| crystal | symmetry | case | theory | remark | result |
|---|---|---|---|---|---|
| AlSiCN | #156 | external pressure of 8 GPa | r²SCAN | - | softest optical mode frequency at q = 0 (negative if unstable) 258.1 cm-1; Tr(κL)/3 at 300 K 377.7 W m⁻¹ K⁻¹; κL (⊥ c, 300 K) 421.4 W m⁻¹ K⁻¹; c-axis lattice thermal conductivity at 300 K 290.4 W m⁻¹ K⁻¹; orientation-averaged phonon thermal conductivity at 300 K for isotopically pure material 392.0 W m⁻¹ K⁻¹ |
| MgScNO | #123 | uniaxial strain ε = -1.2% along [001] | r²SCAN | - | average transverse strain 0.284 % |
| CsYS₂O₈ | #164 | - | HSE | - | calculated smallest valence-to-conduction band gap at the same k-point 7.250 eV |
| Ba₃Ti₂Se₆ | #139 | - | PBEsol+SOC | doubtful | electronic density of states near the Fermi level (within about 0.4 eV) 0.706 states/eV per atom; maximum local spin moment 0.227 μB |
| YPdSi₂ | #166 | - | MACE-MPA-0 (machine-learned potential) | - | bulk modulus K 123 GPa |
| ScCo3Al2 | P4/mmm | - | rVV10 | doubtful: it includes the strain energy of another functional's geometry | formation energy from the elements -0.50 eV per atom |
| HgB₂C₈N₈ | #164 | (0001) in-plane biaxial strain of +3% | r2SCAN+D3(BJ) | - | softest optical mode frequency at q = 0 (negative if unstable) 47.97 cm-1 |
| HgPbS₂ | #115 | external pressure of 1.5 GPa | PBE0+SOC | - | calculated smallest valence-to-conduction band gap at the same k-point 2.178 eV |